Simulation summary

PbCaBa$_{2}$S$_{4}$ (#10) | r2SCAN+rVV10 | enthalpy of formation -2.0 eV atom⁻¹
Ba6STeSe4 (C2/m, monoclinic) | SOGGA11 (remark: doubtful: it includes the strain energy of another functional's geometry) | enthalpy of formation -1.9 eV atom⁻¹
AlZnNi (#47) | AM05 (remark: doubtful: it includes the strain energy of another functional's geometry) | enthalpy of formation -0.3 eV atom⁻¹
Pd$_{4}$ZnSr (#65) | r2SCAN+SOC | enthalpy of formation -0.6 eV atom⁻¹
ZrIrCoAl (F-43m) | PBEsol | enthalpy of formation -0.7 eV atom⁻¹
Mo$_{2}$TiNb (#216) | HSE06 | enthalpy of formation 0.0 eV atom⁻¹
SnAu$_{4}$In$_{3}$ (#229) | PET-OMat-S (machine-learned potential) | enthalpy of formation -0.1 eV atom⁻¹
Ir$_{2}$Nb$_{3}$Ti$_{3}$ (#155) | HSE06 (remark: doubtful: it includes the strain energy of another functional's geometry) | enthalpy of formation -0.6 eV atom⁻¹